## Sc2Zr2Ag in I4/mmm
r2SCAN results
Sc 3d orbital occupancy per atom: 1.8
band center ε_3d − E<sub>F</sub> of occupied Sc states: -1.03 eV
Zr 4d orbital occupancy per atom: 3.2
band center ε_4d − E<sub>F</sub> of occupied Zr states: -1.19 eV
Ag 4d orbital occupancy per atom: 9.8
band center ε_4d − E<sub>F</sub> of occupied Ag states: -5.20 eV

## Co<sub>5</sub>Ir<sub>4</sub> in I4/mmm
r2SCAN results
Co 3d orbital occupancy per atom: 7.6
band center ε_3d − E<sub>F</sub> of occupied Co states: -2.97 eV
Ir 5d orbital occupancy per atom: 8.0
band center ε_5d − E<sub>F</sub> of occupied Ir states: -3.57 eV

## MgGaAlO<sub>4</sub> in P4<sub>1</sub>22
r2SCAN results
Ga 4s orbital occupancy per atom: 0.5
occupied Ga 4s band centre relative to the VBM: -5.43 eV
Ga 4p orbital occupancy per atom: 0.8
occupied Ga 4p band centre relative to the VBM: -3.29 eV
Al 3p orbital occupancy per atom: 0.7
occupied Al 3p band centre relative to the VBM: -3.38 eV

## C<sub>17</sub>H<sub>15</sub>ClO<sub>5</sub> in P-1
r2SCAN+rVV10 results
Cl 3p orbital occupancy per atom: 5.1
occupied Cl 3p band centre relative to the VBM: -3.70 eV

## Sc<sub>3</sub>CuSn<sub>3</sub> in C2/m
r2SCAN results
Sn 5p orbital occupancy per atom: 3.2
band center ε_5p − E<sub>F</sub> of occupied Sn states: -2.84 eV

## SrCdGa3 in I-4m2
r2SCAN results
Cd 4d orbital occupancy per atom: 9.9
band center ε_4d − E<sub>F</sub> of occupied Cd states: -9.40 eV
Ga 4s orbital occupancy per atom: 1.2
band center ε_4s − E<sub>F</sub> of occupied Ga states: -6.60 eV
Ga 4p orbital occupancy per atom: 2.6
band center ε_4p − E<sub>F</sub> of occupied Ga states: -2.93 eV

## NaPu2F6 in I4/mmm
r2SCAN+U results
Pu 6d orbital occupancy per atom: 0.8
band center ε_6d − E<sub>F</sub> of occupied Pu states: -8.34 eV
Pu 5f orbital occupancy per atom: 5.6
band center ε_5f − E<sub>F</sub> of occupied Pu states: -1.42 eV
F 2p orbital occupancy per atom: 5.5
band center ε_2p − E<sub>F</sub> of occupied F states: -7.72 eV

## Zr<sub>2</sub>RhGa<sub>3</sub> in Cm
r2SCAN results
Ga 4p orbital occupancy per atom: 2.3
band center ε_4p − E<sub>F</sub> of occupied Ga states: -3.22 eV

## Ca3ZnP in Pnma
r2SCAN+rVV10 results
Zn 3d orbital occupancy per atom: 10
occupied Zn 3d band centre relative to the VBM: -7.01 eV
P 3p orbital occupancy per atom: 5.0
occupied P 3p band centre relative to the VBM: -2.34 eV

## ZrOSe in P2<sub>1</sub>3
r2SCAN results
Zr 4d orbital occupancy per atom: 2.0
occupied Zr 4d band centre relative to the VBM: -3.60 eV
O 2p orbital occupancy per atom: 4.9
occupied O 2p band centre relative to the VBM: -4.21 eV
Se 4p orbital occupancy per atom: 4.6
occupied Se 4p band centre relative to the VBM: -1.94 eV

## Hf2TiRu3 in P4/mmm
r2SCAN results
Hf 5d orbital occupancy per atom: 2.9
band center ε_5d − E<sub>F</sub> of occupied Hf states: -3.13 eV
Ti 3d orbital occupancy per atom: 2.7
band center ε_3d − E<sub>F</sub> of occupied Ti states: -2.69 eV
Ru 4d orbital occupancy per atom: 7.4
band center ε_4d − E<sub>F</sub> of occupied Ru states: -2.94 eV

## Hf<sub>6</sub>InN in R-3
r2SCAN results
Hf 5d orbital occupancy per atom: 2.9
band center ε_5d − E<sub>F</sub> of occupied Hf states: -1.75 eV
In 5s orbital occupancy per atom: 1.1
band center ε_5s − E<sub>F</sub> of occupied In states: -6.45 eV
In 5p orbital occupancy per atom: 2.6
band center ε_5p − E<sub>F</sub> of occupied In states: -2.54 eV

## BaSbO<sub>3</sub> in R-3
r2SCAN results
Ba 5p orbital occupancy per atom: 5.9
occupied Ba 5p band centre relative to the VBM: -12.71 eV
Sb 5s orbital occupancy per atom: 1.2
occupied Sb 5s band centre relative to the VBM: -7.51 eV
Sb 5p orbital occupancy per atom: 1.2
occupied Sb 5p band centre relative to the VBM: -6.02 eV

## Sn(OH)Br in C2/m
r2SCAN+rVV10 results
H 1s orbital occupancy per atom: 0.3
occupied H 1s band centre relative to the VBM: -7.25 eV
Br 4p orbital occupancy per atom: 5.4
occupied Br 4p band centre relative to the VBM: -2.14 eV

## Sc<sub>5</sub>Hf<sub>3</sub> in Pmm2
r2SCAN results
Sc 3d orbital occupancy per atom: 1.8
band center ε_3d − E<sub>F</sub> of occupied Sc states: -0.94 eV
Hf 5d orbital occupancy per atom: 3.1
band center ε_5d − E<sub>F</sub> of occupied Hf states: -1.34 eV

## La<sub>3</sub>Pt<sub>8</sub>In in R3m
r2SCAN results
La 5d orbital occupancy per atom: 2.2
band center ε_5d − E<sub>F</sub> of occupied La states: -3.51 eV
La 4f orbital occupancy per atom: 0.2
band center ε_4f − E<sub>F</sub> of occupied La states: -2.54 eV
Pt 5d orbital occupancy per atom: 8.9
band center ε_5d − E<sub>F</sub> of occupied Pt states: -3.50 eV

## CH<sub>7</sub>F<sub>5</sub>N<sub>6</sub>O<sub>2</sub>S in P-1
r2SCAN+rVV10 results
N 2p orbital occupancy per atom: 3.5
occupied N 2p band centre relative to the VBM: -4.70 eV
S 3p orbital occupancy per atom: 1.3
occupied S 3p band centre relative to the VBM: -10.14 eV
F 2p orbital occupancy per atom: 5.3
occupied F 2p band centre relative to the VBM: -5.50 eV

## Sr2PdCmO6 in P21/c
r2SCAN results
Pd 4d orbital occupancy per atom: 7.8
band center ε_4d − E<sub>F</sub> of occupied Pd states: -3.86 eV
number of electrons in occupied 6d states per curium atom: 1.5
occupied Cm 6d band center relative to the Fermi level: -3.34 eV
number of electrons in occupied 5f states per curium atom: 6.9
occupied Cm 5f band center relative to the Fermi level: -1.89 eV

## Bi<sub>2</sub>Ge<sub>2</sub>Te<sub>5</sub> in R3m
r2SCAN+rVV10 results
Te 5s orbital occupancy per atom: 1.8
occupied Te 5s band centre relative to the VBM: -11.46 eV
Te 5p orbital occupancy per atom: 4.2
occupied Te 5p band centre relative to the VBM: -3.00 eV

## Cu<sub>2</sub>ZnSnTe<sub>2</sub>Se<sub>2</sub> in C2
r2SCAN+rVV10 results
Sn 5p orbital occupancy per atom: 2.1
Te 5s orbital occupancy per atom: 1.8
occupied Te 5s band centre relative to the VBM: -11.86 eV
Te 5p orbital occupancy per atom: 4.6
occupied Te 5p band centre relative to the VBM: -3.31 eV
Se 4p orbital occupancy per atom: 4.8

## Sr2Pd4GaSn3 in P-4m2
r2SCAN results
Sn 5s orbital occupancy per atom: 1.5
band center ε_5s − E<sub>F</sub> of occupied Sn states: -7.57 eV
Sn 5p orbital occupancy per atom: 2.9
band center ε_5p − E<sub>F</sub> of occupied Sn states: -2.71 eV

## BaPF in Cmcm
r2SCAN results
Ba 5p orbital occupancy per atom: 5.9
band center ε_5p − E<sub>F</sub> of occupied Ba states: -13.01 eV
P 3p orbital occupancy per atom: 3.8
band center ε_3p − E<sub>F</sub> of occupied P states: -2.77 eV
F 2p orbital occupancy per atom: 5.7
band center ε_2p − E<sub>F</sub> of occupied F states: -5.54 eV

## NaNiPS<sub>4</sub> in I4/mcm
r2SCAN results
Ni 3d orbital occupancy per atom: 8.8
occupied Ni 3d band centre relative to the VBM: -1.21 eV
P 3p orbital occupancy per atom: 2.8
S 3p orbital occupancy per atom: 4.6
occupied S 3p band centre relative to the VBM: -3.53 eV

## ordered CaSe<sub>0.5</sub>S<sub>0.5</sub> in P4/nmm
r2SCAN results
Se 4p orbital occupancy per atom: 5.4
occupied Se 4p band centre relative to the VBM: -1.44 eV
S 3p orbital occupancy per atom: 5.4
occupied S 3p band centre relative to the VBM: -1.66 eV

## Ba<sub>3</sub>LaB<sub>24</sub> in P4/mmm
r2SCAN results
B 2p orbital occupancy per atom: 2.5
band center ε_2p − E<sub>F</sub> of occupied B states: -4.87 eV

## C<sub>13</sub>H<sub>11</sub>Cl<sub>2</sub>N in P-1
r2SCAN+rVV10 results
C 2p orbital occupancy per atom: 2.8
occupied C 2p band centre relative to the VBM: -4.68 eV
H 1s orbital occupancy per atom: 0.7
occupied H 1s band centre relative to the VBM: -4.93 eV
N 2p orbital occupancy per atom: 3.6
occupied N 2p band centre relative to the VBM: -2.99 eV

## Nb<sub>2</sub>Cr<sub>3</sub>Ga in R-3m
r2SCAN results
Ga 4p orbital occupancy per atom: 2.4
band center ε_4p − E<sub>F</sub> of occupied Ga states: -3.26 eV

## La<sub>2</sub>ScAg in P4mm
r2SCAN results
Ag 4d orbital occupancy per atom: 9.7
band center ε_4d − E<sub>F</sub> of occupied Ag states: -5.11 eV

## Re<sub>2</sub>O<sub>3</sub>(PO<sub>4</sub>)<sub>2</sub> in Pnma
r2SCAN results
Re 5d orbital occupancy per atom: 4.1
occupied Re 5d band centre relative to the VBM: -6.30 eV
P 3p orbital occupancy per atom: 1.0
occupied P 3p band centre relative to the VBM: -7.49 eV
O 2p orbital occupancy per atom: 4.9
occupied O 2p band centre relative to the VBM: -5.26 eV

## AlTa3(PO4)6 in R3
r2SCAN results
Al 3p orbital occupancy per atom: 0.8
occupied Al 3p band centre relative to the VBM: -5.39 eV
Ta 5d orbital occupancy per atom: 2.3
occupied Ta 5d band centre relative to the VBM: -4.82 eV
P 3p orbital occupancy per atom: 1.0
occupied P 3p band centre relative to the VBM: -5.37 eV

## Li2CaMoF8 in I-4
r2SCAN+U results
Mo 4d orbital occupancy per atom: 3.4
occupied Mo 4d band centre relative to the VBM: -3.95 eV
F 2p orbital occupancy per atom: 5.7
occupied F 2p band centre relative to the VBM: -4.01 eV

## Cu<sub>3</sub>Mn<sub>3</sub>S<sub>8</sub> in R-3m
r2SCAN results
Cu 3d orbital occupancy per atom: 9.5
band center ε_3d − E<sub>F</sub> of occupied Cu states: -2.85 eV
Mn 3d orbital occupancy per atom: 5.3
band center ε_3d − E<sub>F</sub> of occupied Mn states: -3.81 eV
S 3p orbital occupancy per atom: 4.7
band center ε_3p − E<sub>F</sub> of occupied S states: -3.86 eV